Crystal	Symmetry	System	Method	Result	measured
orthorhombic tantalum iron arsenide (TaFeAs)	Pnma	compare: mixture	GGA-PBEsol	band gap calculated with the PBEsol functional 0.00 eV	-
tetragonal sodium silver fluoride (NaAgF<sub>4</sub>)	I4/mcm	-	GGA-PBE	D<sub>calc</sub> 3.97 g/cm3; energy above the lowest-energy combination of other phases -128 meV per atom; atomization energy per atom 3.08 eV per atom	density = 4.23 g/cm³ (KBrF4 type, powder, X-ray density)
tetragonal intermetallic Li<sub>2</sub>EuCu<sub>2</sub>	I4/mmm	-	r²SCAN	E<sub>form</sub> -0.01 eV per atom	-
hexagonal potassium aluminum niobium oxide (K<sub>2</sub>AlNbO<sub>5</sub>)	P-6m2	-	r2SCAN, harmonic	r2SCAN frequency of the lowest optical mode at Γ (negative values denote imaginary frequencies) 48 1/cm; r2SCAN maximum zone-center phonon frequency without the nonanalytic correction 1001 1/cm; r2SCAN minimum phonon frequency ω<sub>min</sub> over cell-doubling modes (< 0 if imaginary) -26 1/cm; largest-magnitude imaginary frequency in the r2SCAN phonon spectrum (shown as negative, 0 if none) -26 1/cm; maximum phonon frequency (r2SCAN) 1040 1/cm	-
SnAs2O7	C2	-	r2SCANh	cell volume per atom 13.2 Å3/atom	-
rhombohedral aluminum chromium oxide (AlCrO<sub>3</sub>)	R-3	-	GGA-PBEsol	PBEsol temperature derivative of pressure at constant volume and 300 K 3.84 MPa/K	-
rhombohedral magnesium aluminum niobium oxide (Mg<sub>2</sub>AlNbO<sub>6</sub>)	R32	-	r²SCAN	E<sub>form</sub> -3.01 eV per atom	-
hexagonal CuDy₃SiSe₇	P6₃	-	r2SCANh	cell volume per atom 22.9 Å3/atom	-